| Compound | Space group | Method | Volumetric mass density [g/cm3] | E_hull (compound itself excluded from the hull) [meV/atom] | E_coh per atom [eV per atom] | Electronic DOS g(E_F) [per eV per atom] |
|---|---|---|---|---|---|---|
| Au3 B1 Mn1 | Pmmn, No. 59 | r2SCAN | 15.52 | 62 | 4.08 | 0.31 |